Calculated properties

Compound  System  Theory  Remark  Result
(100)-oriented 180° domain boundary in polar orthorhombic Hf₀.₅Zr₀.₅O₂, space group Pca2_1  with the tetragonal pattern kept and the polar layers in register, cations ordered in planes that alternate along c  r2SCAN+rVV10  not checked against measurements  polarization jump across the domain wall, O kept within its cation tetrahedron 107.8 μC/cm2; excess length normal to the domain wall 2 pm
the 180° domain wall on (010) in polar orthorhombic (Pca21) HfO2  with the tetragonal pattern reversed and the polar layers in register, which is locally Pbca, at -1% biaxial strain across the polar axis  r²SCAN  not checked against measurements  ΔP across the domain wall (oxygen crossing the cation plane) 136.8 μC/cm2